[PBEsol (partly with r2SCAN force constants) + T-matrix and Boltzmann transport] 4H-SiC, Zn_C, 4H phase, 1×10²⁰ defects/cm³ on C h sites, +1 charge state, spin moment 3 μB each, excluding scattering by free carriers, isotropic average (remark: the same calculation in r2SCAN missed its lab check on dopants that give free carriers; the defect's scattering is probably a little low; leaves out scattering by the defect's spin or reorientation; from a small supercell, whose images affect the defect strongly): κL (300 K, defect IFC perturbation only) = 208 W/(m·K)
[r2SCAN with a full core hole] amorphous InGaZnO4 (cooled at 3 K/ps), O atom (neighbours Ga at 1.81 Å (which has 4 O), Zn at 2.01 Å (4 O), In at 2.13 Å (5 O); 2.88 Å from the defect) at an O vacancy (charge 0; the missing O was bonded to 1 In and 2 Ga; nearest metals Ga at 1.5 Å, Ga at 1.7 Å, In at 2.4 Å, In at 3.2 Å and Ga at 3.6 Å) (remark: such values missed their lab check; a learned potential made the glass): O K-edge XAS onset shift vs. the same atom in the defect-free structure = -0.22 eV, change in oxygen K-edge X-ray absorption centroid energy from that of the same atom without the defect = 0.01 eV
[PBEsol (partly with r2SCAN force constants) + T-matrix and Boltzmann transport] cubic C (space group Fd-3m), As_i, defect conc. 1E20/cm3, q = +1, 2 unpaired e⁻, excl. free-carrier scattering (remark: the same calculation in r2SCAN missed its lab check on dopants that give free carriers; leaves out scattering by the defect's spin or reorientation; from a small supercell, whose images affect the defect strongly): defect contribution to the mean phonon scattering rate at 4 THz = 6.2 ns⁻¹, defect contribution to the mean phonon scattering rate at 6 THz = 340 ns⁻¹, defect contribution to the mean phonon scattering rate at 8 THz = 580 ns⁻¹, defect contribution to the mean phonon scattering rate at 12 THz = 200 ns⁻¹, defect contribution to the mean phonon scattering rate at 16 THz = 190 ns⁻¹, defect contribution to the mean phonon scattering rate at 24 THz = 140 ns⁻¹
[harmonic transition-state theory on rev-vdW-DF2] the reaction Ta(HF)(NH)F3* → Ta(NH)F3* + HF* on N-terminated ε-TaN(10-11) (remark: this method missed its lab check on barriers; a reactant or product has no intact minimum): log₁₀ of the forward rate constant kf (s⁻¹) at 200 °C = 5.2, log₁₀ of the forward rate constant kf (s⁻¹) at 300 °C = 6.5, log₁₀ of the forward rate constant kf (s⁻¹) at 400 °C = 7.5
[r2SCAN+rVV10] otherwise hydrogen-terminated Si(001) 2x1 surface with rebonded SB-type steps, reaction H2O(g) → OH* + H* (dissociative adsorption) at the two atoms of the upper terrace's last dimer (bare Si and bare Si), 4.73 nm² surface cell: d(O–Si) at the TS (bond formed) = 1.84 Å, d(H–Si) at the TS (bond formed) = 1.96 Å, transition-state interatomic distance of the O–H bond broken in the reaction = 1.19 Å, minimum possible magnitude of the imaginary frequency at the saddle point = 1127 cm^-1
[optB88-vdW//r2SCAN+rVV10] amorphous Si3N4 with 4.3 NH2 and 4.3 NH per nm², reaction N-H* + HfCl4 → N-HfCl3* + HCl at a full inhibitor layer of hexafluoroacetylacetone (enol) (bound by Hhfac + NH2* → C5HO2F6* + NH3; 1.7 per nm²), less one molecule per cell,, 1.16 nm² cell (remark: not checked against measurements; an unconfirmed saddle; its edge-sharing tetrahedra may be unusually reactive; one patch of a glass that a learned potential made; the slab has a lower form): transition-state energy relative to the separated reactants = -0.51 eV, Ea from the adsorbed state = 1.31 eV, ETS(inhibited) − ETS(uninhibited), each at its best site = 0.72 eV
[r²SCAN] the Σ9 (114)[1-10] symmetric tilt grain boundary in fluorite CoSi2 (remark: not checked against measurements; may include another fault beside the boundary; a lower structure may exist): work of separation of the interface = 3.30 J m⁻²
[HSE06 + transition-state theory with a kT/h prefactor] silicon dangling bond with two O back-bonds and one Si back-bond near the SiO2/Si(001) interface (model no. 2), 0.9 Å into the amorphous SiO2 from interface 1, total charge 0, reaction: Si-H + H′2 → Si-H′ + HH′ (remark: one path at one site in one model; this method missed its lab check): log10 kf (kf in s⁻¹, ZPE-corrected) at 125 °C = -16.3, log10 kf (kf in s⁻¹, ZPE-corrected) at 400 °C = -4.1, log10 of the ZPE-corrected reverse rate constant in s⁻¹ at 125 °C = -18.0, log10 of the ZPE-corrected reverse rate constant in s⁻¹ at 400 °C = -5.2